First-principles data

| Compound | System | Theory | Remark | Mean ICOHP of the intact back bonds to Ga, In, Zn before the modification (surface O bonded to 1 H of the added atoms) [eV] | Mean ICOHP of the intact back bonds to Ga, In, Zn after the modification (surface O bonded to 1 H of the added atoms) [eV] |
|---|---|---|---|---|---|
| HCl-adsorbed a-InGaZnO$_{4}$ (12.0 HCl/nm², initially bare surface) | 1.16 nm² slab cell | r2SCAN+rVV10 | a rebuilt layer, which a real surface needn't reach; from a provisional projection; one patch of a glass that a learned potential made | -5.52 | -4.76 |